Simulation summary

r2SCANh run on Ti2SrBaO6 (#123) finished: total magnetic moment per atom = 0.0 μB per atom
Ziman's formula (on r2SCAN's electron-phonon coupling, with PBEsol's spin-orbit correction) run on ZnCu4Pt3 (#71) finished: (1/ρ)(dρ/dT) of the phonon-limited resistivity at 300 K in r2SCAN with any SOC correction = 0.351 % per K
r²SCAN run on ZrSc3N3(001) surface (#12) finished: γ_surf = 1.7 J m⁻²
HSE run on GaAuZnS3 (#1) finished: Nv*K* (electrons, HSE06) = 1, smallest principal electron effective mass (HSE06) = 0.19 m₀, largest principal electron effective mass (HSE06) = 0.46 m₀, smallest HSE06 direct gap between the first and second conduction bands near the band edge = 1.27 eV, assured electron complexity factor (HSE06) = 1, assured DOS mass md* for electrons from HSE06 = 0.29 m₀
anisotropic Eliashberg theory in r2SCAN run on A15 Nb3Si (#223) finished: anisotropic Eliashberg Tc (r2SCAN, with any spin-orbit correction) = 25.7 K
r2SCANh run on MgAg2SiTe4 (#121) finished: static dielectric constant ε0 = 9
r2SCAN+rVV10 run on Ta4Nb4Ru (I4/mmm) finished: atomic volume = 17 Å3/atom
strained cells' levels (r2SCAN, without spin-orbit coupling) run on In2SbP (I-42d) finished: CBM deformation potential E_def = 6.8 eV